{"formula": "O4 Sn1 Zr1", "sg": "No. 65", "xc": "r²SCAN with the gap of HSE06, with independent particles", "highest principal refractive index at 450 nm": 2.14}
{"formula": "CsPaO3", "sg": "Pm-3m", "case": "gap: own, wavelength: 450, height: 90", "xc": "r²SCAN, with independent particles", "highest principal refractive index at 450 nm": 2.34}
{"formula": "monoclinic AlNbO4", "sg": "No. 12", "xc": "r²SCAN with the gap of HSE06, with independent particles", "highest principal refractive index at 450 nm": 2.10}
{"formula": "monoclinic Ba2BiTaO6", "xc": "r²SCAN with the gap of HSE06, with independent particles", "highest principal refractive index at 450 nm": 2.35}